Computed values

DFT (PBEsol) run on α-cristobalite SiO2(101) with 4.9 single silanols per nm², band of the antisymmetric Si-O stretch of O bonded to two Si (mixed with the rock of CH3 bonded to N; one mode per cell) at the reacting site after the step O-SiMe3* + SiH(NMe2)3 → O-SiH(NMe2)2* + SiMe3(NMe2) (earlier: SiMe3(NMe2) binds at O-H and loses NMe2 as HNMe2), 1.6 nm² cell (remark: not checked against measurements; the product may have lower forms; rough, from few k-points) finished: total in-plane IR intensity per cell (both components added) = 140 km/mol